Al at the Co position (AlCo) in delafossite CoPdO2 in R-3m (1 of 7 replaced) was studied in PBE, where its lattice parameter a equals 2.861 angstrom, its cell parameter along the c axis equals 17.87 angstrom, its average distance from the dopant site to its 6 nearest neighbors equals 1.902 angstrom and its per-atom volume change ΔV/V0 equals 0.108 %.
SnTiBa2O6 in P4mm was studied in PBEsol, where its lattice parameter a equals 5.717 angstrom and its cell parameter along the c axis equals 4.135 angstrom.